{"compound": "Sn₂CaO₄", "space_group": "Imma, no. 74", "method": "r2SCAN+rVV10", "mass per unit volume [g cm⁻³]": 5.35, "formation energy with respect to competing phases [meV atom⁻¹]": 132, "atomisation energy per atom [eV atom⁻¹]": 5.06}
{"compound": "Cu₃AsO₃", "space_group": "R3c, no. 161", "system": "spin-paired calculation", "method": "r2SCAN+U", "mass per unit volume [g cm⁻³]": 5.04}
{"compound": "InSbS3", "space_group": "R3m", "method": "r2SCAN+rVV10", "mass per unit volume [g cm⁻³]": 4.74, "formation energy with respect to competing phases [meV atom⁻¹]": 53, "atomisation energy per atom [eV atom⁻¹]": 3.44}
{"compound": "VNb₄O₅", "space_group": "P4/mmm, no. 123", "method": "PBEsol", "mass per unit volume [g cm⁻³]": 7.07, "formation energy with respect to competing phases [meV atom⁻¹]": 25, "density of states at the Fermi level [per eV per atom]": 0.47}
{"compound": "ZnGeAsP", "space_group": "Cc", "method": "r²SCAN", "mass per unit volume [g cm⁻³]": 4.79, "formation energy with respect to competing phases [meV atom⁻¹]": 3, "atomisation energy per atom [eV atom⁻¹]": 3.16}
{"compound": "WBiO₄F", "space_group": "P2₁/c, no. 14", "method": "r2SCAN+rVV10", "mass per unit volume [g cm⁻³]": 7.59, "formation energy with respect to competing phases [meV atom⁻¹]": 42, "atomisation energy per atom [eV atom⁻¹]": 5.49}
{"compound": "FePt3O6", "space_group": "Cmmm", "method": "r2SCAN+U", "mass per unit volume [g cm⁻³]": 10.85, "formation energy with respect to competing phases [meV atom⁻¹]": 11}
{"compound": "Ti₃LiS₄", "space_group": "P3̄m1, no. 164", "method": "r²SCAN", "mass per unit volume [g cm⁻³]": 3.74, "formation energy with respect to competing phases [meV atom⁻¹]": 40, "atomisation energy per atom [eV atom⁻¹]": 5.02, "density of states at the Fermi level [per eV per atom]": 0.56}
{"compound": "osmium disilicide (OsSi₂)", "space_group": "P4/mmm, no. 123", "method": "r²SCAN", "mass per unit volume [g cm⁻³]": 9.35, "atomisation energy per atom [eV atom⁻¹]": 6.00, "density of states at the Fermi level [per eV per atom]": 0.184, "experiment": "OsSi2 (orthorhombic, Cmce): density = 9.66 g/cm³ (X-ray density, X-ray diffraction)"}
{"compound": "Sn₂Cs₄Br₃Cl₉", "space_group": "Cmm2, no. 35", "method": "r²SCAN", "mass per unit volume [g cm⁻³]": 3.67, "formation energy with respect to competing phases [meV atom⁻¹]": 4, "atomisation energy per atom [eV atom⁻¹]": 3.09}
{"compound": "HfZrO4", "space_group": "Pmma", "method": "r²SCAN", "mass per unit volume [g cm⁻³]": 6.51, "formation energy with respect to competing phases [meV atom⁻¹]": 41, "atomisation energy per atom [eV atom⁻¹]": 7.63}
{"compound": "ThCu₆O₈", "space_group": "Fm3̄m, no. 225", "method": "r2SCAN+U", "mass per unit volume [g cm⁻³]": 5.88, "formation energy with respect to competing phases [meV atom⁻¹]": 120}
{"compound": "Al₇Ba₄Ge₁₆", "space_group": "P4̄3n, no. 218", "method": "r²SCAN", "mass per unit volume [g cm⁻³]": 4.93, "atomisation energy per atom [eV atom⁻¹]": 3.90, "density of states at the Fermi level [per eV per atom]": 0.207}
{"compound": "Zn₂PtHf", "space_group": "Fm3̄m, no. 225", "method": "r²SCAN", "mass per unit volume [g cm⁻³]": 13.69, "formation energy with respect to competing phases [meV atom⁻¹]": 179, "atomisation energy per atom [eV atom⁻¹]": 4.28, "density of states at the Fermi level [per eV per atom]": 0.31}
{"compound": "tantalum oxide dichloride (TaOCl₂)", "space_group": "C2/m, no. 12", "method": "r2SCAN+rVV10", "mass per unit volume [g cm⁻³]": 5.60, "formation energy with respect to competing phases [meV atom⁻¹]": -3, "atomisation energy per atom [eV atom⁻¹]": 5.57}
{"compound": "Os₃TlO₉", "space_group": "P6/mmm, no. 191", "method": "r2SCAN+rVV10", "mass per unit volume [g cm⁻³]": 9.00, "formation energy with respect to competing phases [meV atom⁻¹]": 8, "atomisation energy per atom [eV atom⁻¹]": 5.26, "density of states at the Fermi level [per eV per atom]": 0.36}
{"compound": "SnGa₃Mn₁₁Ta", "space_group": "Pm3̄m, no. 221", "method": "r²SCAN", "mass per unit volume [g cm⁻³]": 7.60, "formation energy with respect to competing phases [meV atom⁻¹]": 25, "atomisation energy per atom [eV atom⁻¹]": 3.58, "density of states at the Fermi level [per eV per atom]": 0.48}
{"compound": "Zn₅Os", "space_group": "Immm, no. 71", "method": "PBEsol", "mass per unit volume [g cm⁻³]": 10.66, "formation energy with respect to competing phases [meV atom⁻¹]": 42, "density of states at the Fermi level [per eV per atom]": 0.29}
{"compound": "L12 PdNi₃", "space_group": "Pm3̄m, no. 221", "method": "r²SCAN", "mass per unit volume [g cm⁻³]": 9.99, "formation energy with respect to competing phases [meV atom⁻¹]": 44, "atomisation energy per atom [eV atom⁻¹]": 4.48, "density of states at the Fermi level [per eV per atom]": 1.24}
{"compound": "CuSrO₃", "space_group": "Pm3̄m, no. 221", "method": "r²SCAN", "mass per unit volume [g cm⁻³]": 5.88, "formation energy with respect to competing phases [meV atom⁻¹]": 129, "atomisation energy per atom [eV atom⁻¹]": 4.37, "density of states at the Fermi level [per eV per atom]": 0.51}
{"compound": "C14 Os₂Nd", "method": "r²SCAN", "mass per unit volume [g cm⁻³]": 15.51, "formation energy with respect to competing phases [meV atom⁻¹]": -21, "density of states at the Fermi level [per eV per atom]": 0.98}
{"compound": "hexagonal cadmium sulfide", "method": "r²SCAN", "mass per unit volume [g cm⁻³]": 4.72, "formation energy with respect to competing phases [meV atom⁻¹]": -416, "atomisation energy per atom [eV atom⁻¹]": 2.82, "experiment": "density = 4.84 g/cm³ (wurtzite), cohesive energy = 2.84 eV per atom (heats of formation)"}
{"compound": "Cu₂CaKH₆", "space_group": "Fm3̄m, no. 225", "method": "r²SCAN", "mass per unit volume [g cm⁻³]": 3.67, "formation energy with respect to competing phases [meV atom⁻¹]": 81, "atomisation energy per atom [eV atom⁻¹]": 2.69, "density of states at the Fermi level [per eV per atom]": 0.11}
{"compound": "Mo₃KS₃", "space_group": "P6₃/m, no. 176", "method": "r²SCAN", "mass per unit volume [g cm⁻³]": 4.68, "formation energy with respect to competing phases [meV atom⁻¹]": -85, "atomisation energy per atom [eV atom⁻¹]": 4.75}